First-principles data

## GaB2 (P6/mmm), on the lattice of AlB2
PBEsol results
remark: without LO-TO splitting
highest phonon wavenumber at q = 0 (without LO–TO splitting): 963 1/cm

## Ga3AlP2As2 (Amm2)
r²SCAN results
lowest Γ-point phonon frequency excluding acoustic modes (imaginary reported as negative): 66.81 1/cm
average κL at room temperature: 37.67 W/m·K
isotopically pure lattice thermal conductivity κ_pure at room temperature, averaged over x, y and z: 38.64 W/m·K

## KHSe (R3m)
optPBE-vdW results
single-crystal elastic constant C13: 9.19 GPa
single-crystal elastic constant C33: 16.92 GPa
single-crystal elastic constant C44: 10.51 GPa
Poisson's ratio (Hill): 0.313
longitudinal sound speed in the polycrystalline material: 2.937 km s⁻¹
vt (polycrystal): 1.532 km s⁻¹

## MnGe₄SSe₄ (R3m)
HSE06 results
remark: not the ground state
hole eff. mass (directional harmonic avg.): 0.479 m₀
maximum site-projected spin moment: 4.539 μB

## CoB (Pnma)
TM results
DOS near EF (about ±0.2 eV): 0.216 states/eV per atom

## Mg₂Sb₃As (C2)
PBEsol results
remark: doubtful
orientationally averaged electronic relative permittivity εr,∞: 17.75
polarization-averaged long-wavelength refractive index: 4.213

## CaCsAs (P4/nmm)
rSCAN results
volume: 37.3 Å³/atom

## Ga₅P₃As₂ (Cm), at 3 gigapascals
DD-r2SCANH+SOC results
theoretical min. direct gap: 2.482 eV
observed: GaP0.6As0.4 (alloy, F-43m): smallest direct gap 2.16 eV (polycrystal, 1e+17 carriers per cm³, 300 K, electroreflectance)

## NaRb₂CsF₄ (Imm2)
r2SCAN+D3(BJ) results
remark: doubtful
hole eff. mass (directional harmonic avg.): 4.187 m₀

## SbAsN₆ (R3), +0.5% [112̄0] uniaxial strain
PBEsol results
lowest Γ-point phonon frequency excluding acoustic modes (imaginary reported as negative): 121.2 1/cm

## Al4SbP3 (P21)
AM05 results
remark: doubtful: it includes the strain energy of another functional's geometry
formation energy per atom: -0.25 eV atom⁻¹

## AlInNi₂Pt₂Ti₂ (P4̄m2), at 6 gigapascals
PBEsol results
DOS near EF (about ±0.2 eV): 0.791 states/eV per atom